Computed values

Q: What does DFT-LDA give for an isolated sheet of NbWS2Se2 (in-plane εxx = εyy = -0.75%)?
A: The density of states within about 0.2 eV of the Fermi level is 0.659 states/eV per atom.